Computed values

According to DFT-HSE06, an O vacancy near the interface of SiO2 on Si3N4 (4.1 Å into the amorphous SiO2 from interface 2, at a site bonded to 2 Si) (remark: one site in one model; not converged with the cell's size; this method missed its lab check) has a Fermi level above the amorphous Si<sub>3</sub>N<sub>4</sub> VBM at which charge states +2 and +1 have equal formation energy of 1.44 eV, a separation between the amorphous Si<sub>3</sub>N<sub>4</sub> conduction-band edge and the +2/+1 trap level, E<sub>C</sub> − E<sub>t</sub> of 3.01 eV, a Fermi level above the amorphous SiO<sub>2</sub> VBM at which charge states +2 and +1 have equal formation energy of 3.79 eV, a separation between the amorphous SiO<sub>2</sub> conduction-band edge and the +2/+1 trap level, E<sub>C</sub> − E<sub>t</sub> of 3.68 eV, a Fermi level above the amorphous Si<sub>3</sub>N<sub>4</sub> VBM at which charge states +1 and -1 have equal formation energy of 1.93 eV and a separation between the amorphous Si<sub>3</sub>N<sub>4</sub> conduction-band edge and the +1/-1 trap level, E<sub>C</sub> − E<sub>t</sub> of 2.52 eV.

According to binary-encounter-Bethe (BEB) theory on Hartree-Fock orbitals with an ωB97M-V threshold, gaseous OsOCl (name: chlorooxoosmium) (remark: not checked against measurements; Hartree-Fock's electronic state may differ from DFT's) has an electron-impact ionisation rate coefficient for Maxwellian electrons at kT = 2 eV of 1.8e-16 m³/s, an electron-impact ionisation rate coefficient for Maxwellian electrons at kT = 3 eV of 1.6e-15 m³/s, an electron-impact ionisation rate coefficient for Maxwellian electrons at kT = 5 eV of 1.1e-14 m³/s and an electron-impact ionisation rate coefficient for Maxwellian electrons at kT = 10 eV of 5.9e-14 m³/s.

At the ωB97M-V//ωB97X-D3(BJ) level, the gas-phase dissociative electron attachment e⁻ + ZrCl3(StBu) → ZrCl3⁻ + StBu (remark: not checked against measurements; a ground state's spin is unsure) shows an E<sub>th</sub> (thermochemical, 0 K) of 2.17 eV.

According to CCSD(T)//PBE0-D3(BJ), the gas-phase reaction RuOF → RuF + O (remark: not checked against measurements; the program warned about an electronic state; a ground state's spin is unsure; spin-orbit coupling is treated only roughly) has a heat of reaction, ΔH, at 298 K of 536.7 kJ/mol.